Computed values

Calculations on Zn<sub>3</sub>Al<sub>4</sub>Ga (R-3m, No. 166) ([1-100]–[11-20] shear strain: +2.4%) with r2SCAN meta-GGA yield a computed VBM–CBM gap of 0.00 eV. With DFT-LDA, we obtain for SrPbTeO<sub>6</sub> (P312, No. 149) (remark: doubtful: it includes the strain energy of another functional's geometry) a formation energy of -1.85 eV per atom.